Calculated properties

## Al4GaN5 in I-4m2
GGA-PBEsol results
remark: without LO-TO splitting
top optical phonon: 835 cm-1

## AgF2H in R-3m, +1% biaxial strain in the (0001) plane
GGA-PBEsol results
remark: without LO-TO splitting
top optical phonon: 1572 cm-1

## ZrWO4 in I41/amd
SevenNet-0 (machine-learned potential) results
remark: without LO-TO splitting
top optical phonon: 526 cm-1

## CrCo2Ir2ZnGa2 in P4mm, No. 99
MACE-MPA-0 (machine-learned potential) results
remark: without LO-TO splitting
top optical phonon: 235 cm-1

## Ba5CuZn4 in P4/mmm, No. 123
PET-MAD-S 1.6 (machine-learned potential) results
remark: without LO-TO splitting
top optical phonon: 104 cm-1

## Li4ZrS4 in I-42m, No. 121
SevenNet-0 (machine-learned potential) results
remark: without LO-TO splitting
top optical phonon: 435 cm-1

## Ti8AsP3Sb4 in I4/mmm, No. 139
GGA-PBEsol results
remark: without LO-TO splitting
top optical phonon: 450 cm-1

## NbAg2 in Immm, No. 71
HISS results
remark: without LO-TO splitting
top optical phonon: 177 cm-1

## HfNb2N in P4/nmm, No. 129
r²SCAN results
remark: without LO-TO splitting
top optical phonon: 548 cm-1

## ScPtCo2 in P4/mmm, No. 123
SevenNet-0 (machine-learned potential) results
remark: doubtful: it relaxed to a cell whose proportions differ from the given one's by over 8%; without LO-TO splitting
top optical phonon: 199 cm-1

## In2Si in Fm-3m
PET-OMat-S (machine-learned potential) results
remark: without LO-TO splitting
top optical phonon: 149 cm-1

## CuCoSe2 in P-4m2, No. 115
r²SCAN+rVV10 results
remark: not the ground state; doubtful; without LO-TO splitting
top optical phonon: 248 cm-1

## CaBiSbB2O7 in R3
MACE-MPA-0 (machine-learned potential) results
remark: without LO-TO splitting
top optical phonon: 905 cm-1

## Co3Cu7 in C2/m
PET-OMat-S (machine-learned potential) results
remark: without LO-TO splitting
top optical phonon: 260 cm-1

## TaMnPd6 in P4/mmm, No. 123
PET-OMat-S (machine-learned potential) results
remark: without LO-TO splitting
top optical phonon: 206 cm-1

## PtAg3 in P63/mmc, started as Cmcm
PET-OMAD-S (machine-learned potential) results
remark: without LO-TO splitting
top optical phonon: 201 cm-1

## TiSiC2 in P-4m2, No. 115
vdW-DF2 results
remark: without LO-TO splitting
top optical phonon: 721 cm-1

## Cu2CoHfSe4 in I-42m
PET-OMat-S (machine-learned potential) results
remark: without LO-TO splitting
top optical phonon: 224 cm-1

## ScCu2GeP in I4mm
PET-OMat-S (machine-learned potential) results
remark: without LO-TO splitting
top optical phonon: 376 cm-1

## AgSnSb in F-43m, No. 216
GGA-PBEsol results
remark: without LO-TO splitting
top optical phonon: 113 cm-1

## Zr2Au2C in R-3m, No. 166
MACE-MPA-0 (machine-learned potential) results
remark: without LO-TO splitting
top optical phonon: 442 cm-1

## NbCo2Ir in Fm-3m, No. 225
PET-OMat-S (machine-learned potential) results
remark: without LO-TO splitting
top optical phonon: 146 cm-1

## CuIn3Sb2Se2 in P-4m2, No. 115
PET-OMAD-S (machine-learned potential) results
remark: without LO-TO splitting
top optical phonon: 193 cm-1

## InCuSb in F-43m, No. 216
GGA-PBEsol results
remark: without LO-TO splitting
top optical phonon: 127 cm-1

## AgW3 in Fm-3m, No. 225
PET-OMat-S (machine-learned potential) results
remark: without LO-TO splitting
top optical phonon: 178 cm-1

## Cu2CdGeSe3Te in Cm, No. 8
PET-MAD-S 1.6 (machine-learned potential) results
remark: without LO-TO splitting
top optical phonon: 243 cm-1

## CuGaBr4 in I-4, No. 82
PET-MAD-S 1.6 (machine-learned potential) results
remark: without LO-TO splitting
top optical phonon: 260 cm-1

## Mn2V3GaS8 in R-3m
GGA-PBEsol results
remark: not the ground state; without LO-TO splitting
top optical phonon: 359 cm-1

## TiAg2Al in P4/mmm, No. 123
PET-OMat-S (machine-learned potential) results
remark: without LO-TO splitting
top optical phonon: 223 cm-1

## V2Fe3Ni4 in C2/m
SevenNet-l3i5 (machine-learned potential) results
remark: without LO-TO splitting
top optical phonon: 284 cm-1

## SnSe, sheet
LDA results
remark: without LO-TO splitting
top optical phonon: 200 cm-1

## Cd2ZnS2Se in P3m1
GGA-PBEsol results
remark: without LO-TO splitting
top optical phonon: 302 cm-1